Computed values

Compound  Symmetry  Case  Theory  Result  expt.
monoclinic PbGeSe$_2$  Pm  -  r2SCAN+rVV10  lattice thermal conductivity κ$_a$ at 300 K from r2SCAN BTE calculations 1.49 W/mK; b-axis κ$_l$ at T = 300 K obtained by solving the BTE with the r²SCAN functional 2.17 W/mK; κ$_{ph}$ ∥ c (300 K, BTE, r2SCAN) 1.15 W/mK; Λ$_{50}$ at 300 K (phonon BTE, r2SCAN) 9.8 nm; average lattice thermal conductivity κ$_L$ at 300 K without isotope scattering (Boltzmann transport equation, r2SCAN) 1.61 W/mK; fractional four-phonon contribution to the inverse lifetime of heat-carrying phonons at 300 K from Boltzmann transport theory at the r2SCAN level 7.6 %  -
gray As  R-3m  -  r2SCAN+rVV10  theoretical density 5.67 g/cm³; energy above the lowest-energy combination of other phases 0 meV/atom; cohesive energy per atom 3.06 eV atom⁻¹; DOS at the Fermi level 0.09 per eV per atom  density 5700 kg/m³, or 5.7 g/cm³ (grey, rhombohedral), cohesive energy 69 kcal/mol, or 2.99 eV per atom
ZrTa2C2  R-3m  -  r2SCAN  theoretical density 11.73 g/cm³; energy above the lowest-energy combination of other phases -9 meV/atom; cohesive energy per atom 8.20 eV atom⁻¹; DOS at the Fermi level 0.19 per eV per atom  -
rhombohedral Sc$_2$GeTe  R-3m  -  the bands' velocities (r2SCAN, with PBEsol's spin-orbit correction)  intraband plasma energy at the r2SCAN level 2.13 eV  -
orthorhombic Ba$_2$Zn$_3$In$_5$  Ibam  -  isotropic Eliashberg theory in r2SCAN  T$_c$ (iso. Eliashberg, r2SCAN, incl. any SOC correction) 0.6 K  -
MgCdS2  P-4m2  -  HSE06  calculated band gap 3.1 eV  -
Zr2Al3  Fdd2  (100) surface  r2SCAN  surface formation energy 1.9 J/m^2  -
cubic As$_4$O$_6$  Fd-3m  -  r2SCAN  electron effective mass 1.98 m0  -
rhombohedral ZnH$_3$CPO$_4$  R-3  -  HSE06  κ$_L$ along the highest-κ$_L$ direction (BTE, HSE06, 300 K) 2.35 W/mK  -
tetragonal Mg$_2$HgF$_6$  P4$_2$/mnm  -  r2SCAN  ε$_s$ 7  -
Cd3MnTe4  I-42m  -  r2SCAN  bulk elastic modulus 40 GPa  -
B2 NiGa  -  spin-orbit: if heavy  r2SCAN with the coupling to phonons  Sommerfeld constant from r2SCAN with any spin-orbit coupling correction included 2.80 mJ/(mol K²)  -
rhombohedral Sc$_3$InS$_6$  R3  -  r2SCAN  theoretical density 3.42 g/cm³; energy above the lowest-energy combination of other phases 45 meV/atom; cohesive energy per atom 5.02 eV atom⁻¹  -
orthorhombic Ti$_2$ZnGe$_3$  Amm2  -  r2SCAN  ΔH$_f$ -0.4 eV atom⁻¹  -
tetragonal CuZnAuSiTe$_4$ (110) surface  I-4  -  r2SCAN+rVV10  surface formation energy 0.5 J/m^2  -
trigonal Ni$_2$In$_3$ (10-10) surface  P-3m1  no spin  r2SCAN  surface formation energy 1.2 J/m^2  -
Li4SrPt  Pmma  (100) surface  r2SCAN  work function φ 2.8 eV  -
monoclinic Cu$_2$CdSnSe$_2$S$_2$  C2  -  r2SCAN with independent particles and HSE06's gap  polarization-dependent absorption edge shift 0.03 eV; IPA optical dielectric constant 8.48  -
GeNb5Se8  C2/m  -  r2SCAN  transport spin polarisation P$_t$ (negative for minority spin) 0.00 %; ħω_p (minimum over directions) 1.02 eV; maximum plasma frequency over all directions 2.33 eV; resistivity–MFP product 48.4 10⁻¹⁶ Ω m²; ρλ along the best axis 29.4 10⁻¹⁶ Ω m²; product of bulk resistivity and mean free path along the least favourable axis 113.0 10⁻¹⁶ Ω m²  -
cubic BiNiSe  P2$_1$3  -  r2SCAN+rVV10  bulk elastic modulus 95 GPa  -
hexagonal Ta$_4$Ni$_3$  P6/mmm  -  r2SCAN  ΔH$_f$ -0.2 eV atom⁻¹  -
orthorhombic ZrGeTe$_3$  Pnma  -  r2SCAN+rVV10  Λ$_{50}$ at 300 K (phonon BTE, r2SCAN) 15.2 nm; fractional four-phonon contribution to the inverse lifetime of heat-carrying phonons at 300 K from Boltzmann transport theory at the r2SCAN level 9.6 %  -
hexagonal MnNiSi  P6$_3$/mmc  -  r2SCAN  V/N 12 Å3/atom  -
monoclinic Cu$_3$AsSe$_3$S  Cm  -  r2SCAN  bulk elastic modulus 71 GPa  -
tetragonal In$_5$Se$_8$  P-42m  -  r2SCAN  G 10 GPa; elastic modulus (E) 25 GPa  -
orthorhombic ZrCoBe  Pnma  -  r2SCAN  maximum magnetic moment on an individual atom 0.82 Bohr magnetons; spontaneous magnetization 0.00 T; absolute value of the spin polarization at E$_F$ 0.00 %; energy of the lowest non-ferromagnetic order relative to the ferromagnetic state -14 meV per magnetic atom  -
orthorhombic ordered InSb$_{0.25}$P$_{0.75}$  Amm2  -  r2SCAN+rVV10  Λ$_{50}$ at 300 K (phonon BTE, r2SCAN) 178.2 nm; fractional four-phonon contribution to the inverse lifetime of heat-carrying phonons at 300 K from Boltzmann transport theory at the r2SCAN level 20.6 %  -
rhombohedral CuNi$_2$Mn$_3$(PO$_4$)$_6$  R3  -  r2SCAN  ΔH$_f$ -2.0 eV atom⁻¹  -
monoclinic Sr$_4$LaO(BO$_3$)$_3$  Cm  -  HSE06  calculated band gap 5.7 eV  -
tetragonal SrSc$_2$  I4/mmm  -  r2SCAN  root mean square Fermi velocity 2.63 10⁵ m/s; a-axis plasma frequency 3.04 eV; plasma frequency for light polarized along b 3.04 eV; plasma frequency along the c axis 0.96 eV  -
B4 MgS  -  -  PBEsol  G 18 GPa; elastic modulus (E) 48 GPa  -
hexagonal Bi$_3$OTe$_3$  P6$_3$/m  -  HSE06  calculated band gap 0.0 eV  -